Computed values

Calculations on a shorted parallel-plate capacitor made of (0001)-oriented WZ Al₀.₆₇Sc₀.₃₃N and (111)-oriented, titanium-terminated TiN electrodes (8 cation planes thick, ordered alloy with zigzag chains of the rarer cation, rock-salt TiN strained to fit the film, abrupt single-domain model, with Sc in place of all the outermost cations at its top interface, polarized away from the top interface, at the interface that the polarization points away from) with r²SCAN+rVV10 (remark: not checked against measurements; the electrode is strained by up to 5.6%; the film reconstructed here) yield a 2D density of N(film)···Ti(electrode) close contacts of 25.3 per nm², a d_min(N_film–Ti_electrode) of 1.95 Å, a mean contact distance d(N_film–Ti_electrode) of 2.15 Å, a 2D density of Sc(film)···Ti(electrode) close contacts of 43.4 per nm², a d_min(Sc_film–Ti_electrode) of 2.78 Å and a mean contact distance d(Sc_film–Ti_electrode) of 3.31 Å.